Simulation summary

LaC<sub>8</sub> (lanthanum carbide) (P6/mmm), (10-10)-oriented surface, 8.6 Å thin film / hybrid DFT (HSE06) / work function 1.54 eV
Sc<sub>3</sub>SiN, film, in (100) orientation,, thickness: approx. 9 Å, indexing: ordered cell / hybrid DFT (HSE06) / work function 2.40 eV
Au<sub>3</sub>InGaSb (gold indium gallium antimonide) (P2<sub>1</sub>/m), (100)-oriented surface, 7.7 Å thin film / r²SCAN+D3(BJ) (remark: doubtful) / work function 4.39 eV
intermetallic Ca<sub>5</sub>Mg(110) slab (P4/mmm), 5.6 Å thin film / DFT (r2SCAN) / work function 2.76 eV
intermetallic TiRh<sub>3</sub>, film, in (111) orientation,, thickness t ≈ 13 Å / rVV10 / work function 4.97 eV
RaCrS2 (P4/nmm), (001) surface, 9.1 Å film / optPBE-vdW / work function 3.02 eV
intermetallic ZrTaIr<sub>2</sub>(110) slab (P4/mmm), 8.4 Å thin film / hybrid DFT (HSE06) / work function 4.16 eV
W7Ni6 (R-3m), (10-11) surface, 8.1 Å film / DFT-PBEsol / work function 4.67 eV
Sn<sub>3</sub>AsTe<sub>2</sub>(001) slab (C2/m), 6.6 Å thin film / vdW-DF3-opt1 / work function 4.84 eV
Ti2MoAl3, (100) film, about 8 Å thick (on the ordered crystal's own axes), with Ga for the outermost Al / DFT (r2SCAN) / work function 4.06 eV
Zr<sub>2</sub>Ge (zirconium germanide) (P-62m), (10-10)-oriented surface, 12.8 Å thin film / hybrid DFT (HSE06) / work function 3.60 eV
Ti<sub>4</sub>CP<sub>2</sub>N(11-20) slab (P-3m1), 6.3 Å thin film / hybrid DFT (HSE06) / work function 4.14 eV